According to r²SCAN, monoclinic Ga$_{4}$Rh$_{2}$Ba$_{3}$ (C2/m) has an absorption cross section per particle volume (C$_{abs}$/V) for a small sphere immersed in water, 400 to 700 nm of 22 μm²/μm³ and an absorption cross section per particle volume (C$_{abs}$/V) for a small sphere immersed in water, 700 to 1350 nm of 7.2 μm²/μm³.
According to r2SCAN+U, NpTi2O6 (C2/m) has an EFG tensor eigenvalue V$_{zz}$ for Ti of -1.02 ×10²¹ V/m², a (V$_{xx}$ − V$_{yy}$)/V$_{zz}$ at the Ti site of 0.15, a Ti NQCC (absolute value) of 6.08 MHz and a frequency of the uppermost Ti NQR line of 1.30 MHz.
At the r²SCAN level, Pt5Cu6Zn (Immm) shows a formation enthalpy of -0.22 eV per atom.
At the r2SCAN+U+rVV10 shifted to the HSE06 gap level, MnH2Br4 (P-1) shows a refractive index extrapolated to infinite wavelength of 1.87, an optical dielectric constant of 3.49, a refractive index at a wavelength of 589 nm of 1.91, a long-wavelength birefringence of 0.266, a birefringence at 589 nm of 0.292 and an Abbe number V$_{d}$ of 29.